Calculated properties

We ran HSE06 ΔSCF on r²SCAN+rVV10 geometries on a surface In atom (bonded to 5 O, and to Cl of the adsorbate; 0.9 Å below the adsorbate-free surface's top heavy atom; one of 2 alike) beside reacted TiCl4 (split into Cl3Ti (on In and O) and Cl (on In)) on bare bixbyite In2O3(111) (coverage 0.56 per nm²) (remark: its lab check passed, but had no case like this; its calibration, in a metal, may not carry over; other products may be lower) and found that its binding energy Eb of the indium 3d5/2 level with respect to the vacuum level of the surface without adsorbates (calibrated to one measured line) is 449.70 eV.